Task: estimate the r2SCAN result for PbCd2Te3 (Pmn21).
Answer: lattice parameter along the a axis 4.602 angstrom, b-axis lattice constant 15.93 angstrom and unit cell dimension c 6.291 angstrom

Task: estimate the HSE06 result for the (100) surface of Ca4BiTe2I (I4/mmm) (15.8 Å film).
Answer: ionization energy 4.33 eV

Q: What does r2SCAN+SOC give for Ti4NbCN4 (I4/mmm)?
A: The mean density of states in a window of roughly ±0.4 eV centred on EF is 0.409 states/eV per atom.

Q: What does HSE06 give for TiCo2Se3 (P21/m)?
A: The mean density of states in a window of roughly ±0.4 eV centred on EF is 0.169 states/eV per atom, the spin polarization near EF is -90.36 % and the maximum atom-resolved spin moment is 2.065 μ_B.